Computed values

Si vacancy with added 3 H near the interface of SiO2 on the polar faces of 4H-SiC, d = 0.7 Å into 4H-SiC, interface 1: SiO<sub>2</sub>/Si-face 4H-SiC(0001) | DFT-HSE06 (remark: one site in one model; one charge is only metastable; the passivant doesn't stay bonded at the defect; the defect moves or rebonds away from this site; includes a wider rearrangement of the stack; its rebonding leaves an atom further out short of a bond; its depth differs with its charge; this method missed its lab check) | +5/+4 CTL referenced to the 4H-SiC VBM: -0.28 eV | +4/+1 CTL referenced to the 4H-SiC VBM: -0.11 eV | +3/+1 CTL referenced to the 4H-SiC VBM: -0.74 eV